Computed values

rhombohedral GaInO3 (space group No. 148), (10-11) surface, 8.6 Å film | GGA-PBEsol | electron affinity: 5.2 eV
FePdSi4 (space group R-3m), (11-20) surface, 5.6 Å film | GGA-PBEsol | surface energy: 1.6 J/m2
orthorhombic B4CdH16Mg (space group No. 35) | r²SCAN | density: 1.654 g/cm³ | mean distance to the nearest neighbour: 1.292 Å | lattice constant a: 8.260 Å | lattice constant b: 8.381 Å | lattice constant c: 5.686 Å | mean distance from Mg to its 12 nearest neighbours: 2.219 Å
trigonal C3Hf2Zr (space group No. 164), neutral Zr vacancy defect (VZr), 24-atom cell, from the pure elements | SevenNet-l3i5 (machine-learned potential) | defect formation energy: 8.2 eV
zincblende indium antimonide (space group No. 216), (110) surface, 9.4 Å film | TPSS | theoretical band gap: 0.8 eV; vs experiment: bulk InSb (sphalerite, F-43m): band gap 0.17 eV (300 K, direct)
CdZn2Te3 (space group I-4m2), (100) surface, 4.4 Å film | HSE06@PBE | electron affinity: 2.9 eV
rhombohedral C2HfTi (space group No. 166), (11-20) surface, 8.0 Å film | GGA-PBE | density of states within about 0.2 eV of the Fermi level: 0.399 states/eV per atom
rhombohedral cadmium tin phosphide (space group No. 160), Bi-on-Sn substitution (BiSn), 1 in 7 | r²SCAN (remark: doubtful: it includes the strain energy of another functional's geometry) | substitution energy: 1.0 eV
orthorhombic CTaTi (space group No. 74), (110) surface, 4.3 Å film | r²SCAN (remark: doubtful: it includes the strain energy of another functional's geometry) | surface energy: 2.1 J/m2
rhombohedral Al2As4In3Sb (space group No. 160) | PET-OMat-S (machine-learned potential) | shear modulus (Hill average): 26.12 GPa | Young's modulus (Hill average): 66.73 GPa | elastic constant C11: 86.10 GPa | elastic constant C12: 31.51 GPa | elastic constant C13: 28.76 GPa | elastic constant C33: 99.99 GPa
rhombohedral Al3Ga2N5 (space group No. 166), Mg-on-Ga substitution (MgGa), 25% Mg | GGA-PBE (remark: doubtful) | net spin moment of the cell: 0.128 μB | largest spin moment on one atom: 0.052 μB
BiSbSeTe2, sheet | HSE | ionization energy: 5.5 eV